Task: estimate the PBEsol result for WTaO$_{4}$ in I4$_{1}$md.
Answer: density of states N(E) averaged over approximately E$_{F}$ ± 0.4 eV 0.314 states/eV per atom

Q: What does WC give for a neutral Ru-on-Pt antisite in Ru3Pt in Imm2 (36-atom cell, Ru-rich) (remark: doubtful: it includes the strain energy of another functional's geometry)?
A: The formation energy is -0.20 eV.

Task: estimate the PBEsol result for a (11$\bar{2}$0) slab of 2H-GaP (thickness t = 15.3 Å).
Answer: ionization potential (IP) 5.27 eV
Experiment gives GaP (F-43m) an ionisation energy of 6.01 eV.

Q: What does PBE0+D3(BJ) give for the (010) surface of Na3Ag2Cl5 in Immm (8.3 Å film)?
A: The ionization potential (IP) is 6.39 eV.

Task: estimate the LDA result for a neutral interstitial Cu atom in ordered Ga$_{0.5}$Al$_{0.5}$As in C222 (supercell size: 24 atoms).
Answer: calculated maximum bandgap in the neighbourhood of the Fermi energy 0.286 eV and calculated electronic gap between occupied and empty levels 0.000 eV

Task: estimate the r2SCAN result for wurtzite InSb in P63mc (remark: doubtful: the gap is so narrow that the bands may be crossed or inverted).
Answer: calculated band gap 0.14 eV
Experiment gives InSb (zincblende, F-43m) a band gap of 0.18 eV (298 K).

Q: What does PBEsol give for B8 AlP ((0001) biaxial strain, ε$_{∥}$ = -0.5%)?
A: The unit cell dimension a is 3.552 angstrom and the unit-cell parameter c is 5.773 angstrom.

Task: estimate the LDA result for a neutral Nb vacancy in NbZrO$_{4}$ in P$\bar{4}$m2 (relative to the pure elements, supercell of 24 atoms) (remark: doubtful).
Answer: formation energy 3.29 eV